Computed values

Crystal	Space group	System	Functional	Remark	Calculated band gap [eV]
monoclinic Ga<sub>2</sub>Al<sub>2</sub>S<sub>5</sub>Se	No. 5	(001) plane strained biaxially by +0.75%	PBEsol	-	1.15
triclinic C<sub>30</sub>H<sub>36</sub>Br<sub>2</sub>N<sub>2</sub>O<sub>4</sub>	No. 2	-	rVV10	doubtful: the cell isn't fully relaxed	1.72